First-principles data

formula, symmetry, functional, heat of formation [eV per atom]
orthorhombic Al₄PSb₃, Amm2, PET-OMAD-S (machine-learned potential), -0.18